Computed values

RhBi (space group Pnma, no. 62) by r²SCAN → total magnetic moment per atom 0.00 μB/atom
LiZn3SbSe2 (space group Imm2) by HSE → enthalpy of formation -0.65 eV/atom
ordered Rb0.5Na0.5NbO3 (space group Amm2, no. 38), non-spin-polarized by r²SCAN → enthalpy of formation -2.71 eV/atom
BaCdSbH (space group P3m1, no. 156) by HSE → calculated band gap E_g 1.63 eV
NaVMoO6 (space group P-1) by HSE → calculated smallest valence-to-conduction band separation at the same k-point 4.40 eV
AgMgScI6 (space group R3, no. 146) by r2SCAN+rVV10 (remark: or more) → effective electron mass m_n* in the direction of largest mass 50 m₀
KYAs2O7 (space group C2, no. 5) by r2SCAN+rVV10 → ρ 3.89 g/cc, energy relative to competing phases 43 meV atom⁻¹, atomisation energy per atom 5.04 eV/atom
tetragonal PbTiO3 by GGA-PBEsol → enthalpy of formation -2.38 eV/atom; vs experiment: formation enthalpy -1195 kJ/mol, or -2.4765 eV/atom (298 K)
OsBeGe (space group P4/nmm, no. 129) by r²SCAN → atomic volume 12.7 Å³ per atom
CdZrF6 (space group Fm-3m) by r²SCAN → ρ 3.48 g/cc, energy relative to competing phases 37 meV atom⁻¹, atomisation energy per atom 4.94 eV/atom
chalcopyrite ZnSiAs2 (space group I-42d) by r2SCAN+rVV10 → total magnetic moment per atom 0.00 μB/atom
SrRh2BP (space group I4mm, no. 107) by r2SCAN+rVV10 → total magnetic moment per atom 0.00 μB/atom
Li3CoO4 (space group P-1) by r2SCAN+U → enthalpy of formation -1.59 eV/atom
LaNi5H4 (space group P3m1, no. 156) by r²SCAN → atomic volume 9.6 Å³ per atom
Bi2Be2O5 (space group C2/c) by a fit to the RPA's screening (on r2SCAN's bands) → inverse screening radius 1.36 Å⁻¹
K2LiCaAu (space group P21/m) by r²SCAN → enthalpy of formation -0.35 eV/atom
Cs2Mo3O10 (space group C2/c) by r²SCAN → ion-clamped dielectric constant 3.01, min. optical phonon freq. (Γ point) 35 cm^-1, highest Γ-point phonon frequency including LO–TO splitting 982 cm^-1
SrCa3Pt (space group Amm2) by r2SCAN, from the optical spectrum → free-carrier plasma energy 2.84 eV
Cs4Cd3 (space group P63/m) by r²SCAN → atomic volume 72.1 Å³ per atom
Li2VO3 (space group C2/c, no. 15) by r2SCAN+U (remark: the magnetic order is undecided) → site magnetic moment (max.) 0.73 μB, magnetic polarization J 0.19 T, E(lowest non-FM order) − E(FM) 0.0 meV per magnetic atom
La2Cu2O2SeS (space group P4mm, no. 99) by HSE → total magnetic moment per atom 0.00 μB/atom
YBr3(ClO2)2 (space group P-1) by r²SCAN → ion-clamped dielectric constant 4.55
AgPO3 (space group P2_1/c, no. 14) by r²SCAN → total magnetic moment per atom 0.00 μB/atom
Ra2Pt (space group P-3m1, no. 164) by r²SCAN → atomic volume 49.5 Å³ per atom